Simulation summary

r2SCAN gives F8 K1 Li2 Sn1 in P-1 a convex hull distance ΔE_hull of 50 meV per atom, a cohesive energy of 3.92 eV per atom, a mass per unit volume of 3.24 g/cc and a spin-orbit-corrected formation energy per atom of -2.723 eV per atom.
r2SCAN+rVV10 predicts that ordered Sn0.25Ge0.75Se in Pm has an electron effective mass m* (in-plane) of 0.63 m₀, an electron DOS effective mass of 1.4 m₀, a conduction-band effective DOS at 300 K of 4.1e+19 per cm³, a gap to the next-higher conduction band of 0.22 eV, a m_h of 0.48 m₀ and an in-plane hole mass of 0.36 m₀.
r2SCAN gives Al1 As1 Cu1 O1 in P4/nmm (remark: elastically unstable) a mass per unit volume of 5.57 g/cc.
r2SCAN gives Sc2TiZnO in P4/mmm a 3d orbital population per Sc atom (occupied states) of 2.0, a DOS-weighted average of E − E_F over occupied Sc 3d states of -1.97 eV, a 3d orbital population per Ti atom (occupied states) of 3.0, a DOS-weighted average of E − E_F over occupied Ti 3d states of -1.46 eV, a 3d orbital population per Zn atom (occupied states) of 9.9 and a DOS-weighted average of E − E_F over occupied Zn 3d states of -7.05 eV.
r2SCAN predicts that delafossite-type CuNbN2 has a band gap pressure coefficient of -6.8 meV/GPa, a computed volumetric deformation potential of the energy gap of 1.41 eV, a computed derivative of the smallest direct gap with respect to ln V of 1.22 eV and a bulk modulus (K) of 208 GPa.
r2SCAN predicts that elpasolite Cs2KInF6 in Fm-3m has a B/G ratio of 2.07, a longitudinal sound velocity of 3.71 km s⁻¹, a shear-wave speed c_s of 2.01 km s⁻¹, a mean sound speed of 2.24 km s⁻¹, a θ_D of 247 K and a κ_L,min of 0.59 W m⁻¹ K⁻¹.
r2SCAN predicts that the 99Ru Mössbauer parameters of Ir1 Mn1 Ru1 Si1 in F-43m has a (V_xx − V_yy)/V_zz at the Ru site of 0.00.
r2SCAN+rVV10 gives Ca6 In2 N1 S1 in Fm-3m a V_zz at the S nucleus of 0.142 ×10²¹ V/m², a (V_xx − V_yy)/V_zz at the S site of 0.00, a magnitude of e²qQ/h at the S site of 0.238 MHz and a maximum sulfur nuclear quadrupole resonance (NQR) frequency of 0.119 MHz.
r2SCAN+rVV10 shifted to the HSE06 gap gives As2 Ba1 F8 in C2/m a refractive index in the long-wavelength limit of 1.62, a high-frequency relative permittivity of 2.62, an optical constant n at 589 nm of 1.64, a birefringence in the long-wavelength limit of 0.096, a Δn(589 nm) of 0.103 and an Abbe coefficient of 52.
r2SCAN gives YAuSnS3 in Pnma a computed smallest direct gap including spin–orbit coupling (SOC) of 1.30 eV.
r2SCAN predicts that As2 Th1 in Pnma has a PDOS(E_F) of thorium 6d orbitals per eV per atom of Th of 0.055, a PDOS(E_F) of thorium 5f orbitals per eV per atom of Th of 0.027, a PDOS(E_F) of arsenic 4s orbitals per eV per atom of As of 0.004 and a PDOS(E_F) of arsenic 4p orbitals per eV per atom of As of 0.035.
r2SCAN gives Tl1 Yb2 in Pnma an average QTAIM atomic volume of Yb of 21.3 Å^3 and an average QTAIM atomic volume of Tl of 45.6 Å^3.
r2SCAN+rVV10 shifted to the HSE06 gap gives C11H13FO4 in C2 a refractive index in the long-wavelength limit of 1.67, a high-frequency relative permittivity of 2.80, an optical constant n at 589 nm of 1.70, a birefringence in the long-wavelength limit of 0.092, a Δn(589 nm) of 0.101 and an Abbe coefficient of 34.
r2SCAN predicts that As1 Ca1 Pt1 in I41md has a C11 of 128 GPa, a C12 of 54.1 GPa, a C13 of 81.8 GPa, a C33 of 192 GPa, a C44 of 32.6 GPa and a C66 of 29.4 GPa.
r2SCAN shifted to the HSE06 gap gives Cr1 Pa1 S4 in C2/c a computed E_onset − E_g of 0.20 eV, a threshold energy for direct absorption of 10 per micrometer of 2.74 eV, a direct absorption coefficient at 589 nm of 0.00 per μm and a theoretical maximum power conversion efficiency of a 0.5 μm thick solar cell from direct absorption of 15.3 %.
r2SCAN predicts that K2TlRh3F12 in R-3m has a formation enthalpy of -2.12 eV per atom.